Computed values

1. hexagonal GaN, Mn at the Ga position neighboring a N vacancy, charge 0, spin 5/2, about Cs symmetry, nucleus: N with 4 Ga at 1.94 to 1.97 Å, 3.16 Å from the atom with the most spin: r²SCAN on HSE06 geometries (remark: in a test radical the isotropic part was over 25% off the all-electron value) isotropic part of the nitrogen-14 hyperfine tensor 2.16 MHz, ¹⁴N anisotropic hyperfine constant b (A∥ = a + 2b) 0.39 MHz